Computed values

## 4H-SiC in P6₃mc, hexagonal, titanium-for-silicon substitution complexed with a fluorine-for-carbon substitution (TiSi–FC), 4H polytype, -1 charge state, at the C site with 4 Si neighbors at 1.89 Å and the Si site with 4 C neighbors at 1.89–1.90 Å
DFT (r2SCAN) results
Bader charge on a single Si atom at 2.3 Å from the defect centre: 1.78 e
Bader charge on a single Si atom at 2.4 Å from the defect centre: 1.73 e
Bader charge on a single C atom at 2.4 Å from the defect centre: -2.57 e
Bader charge on a single C atom at 2.5 Å from the defect centre: -2.58 e
Bader charge on a single Si atom at 2.5 Å from the defect centre: 2.86 e
Bader charge on a single C atom at 2.9 Å from the defect centre: -2.54 e

## AlN(10-10), with one NH2 on each top Al and one H on each top N, Si atom (bonded to 4 Cl, and to 2 N of the surface) of intact adsorbed SiCl4, coverage 1.08 per nm²
r2SCAN on r2SCAN+rVV10 geometries results
ground-state Bader charge of Si: 2.90 e
Bader charge on Si in the core-hole state, including the charge of the hole: 2.19 e
number of electrons gained by the adsorbate on core-hole formation from Bader analysis, which overestimates the charge transfer: 0.51

## amorphous HfO2 with 6.7 F per nm², Si atom (in Cl5Si2; bonded to 2 Cl and Si, and to F of the surface) of reacted Si2Cl6 (split into Cl5FSi2 (with F from the slab, on Hf) and Cl (on Hf)), coverage 0.84 per nm²
r2SCAN on r2SCAN+rVV10 geometries results
remark: one small patch, and a learned potential made the glass; the surface is metastable, as it has a lower form; other products may be lower
ground-state Bader charge of Si: 2.14 e
Bader charge on Si in the core-hole state, including the charge of the hole: 1.67 e
number of electrons gained by the adsorbate on core-hole formation from Bader analysis, which overestimates the charge transfer: 0.20

## Si(110) surface with each outermost Si atom capped by one H atom, surface Si atom (bonded to 3 Si, and to Si of the adsorbate; level with the adsorbate-free surface's top heavy atom) beside the adsorbed product of the step Si-H* + SiH3(NiPr2) → Si-SiH3* + HNiPr2, at a coverage of 0.80/nm²
r2SCAN on r2SCAN+rVV10 geometries results
remark: the product may have lower forms
ground-state Bader charge of Si: -0.13 e
Bader charge on Si in the core-hole state, including the charge of the hole: -1.58 e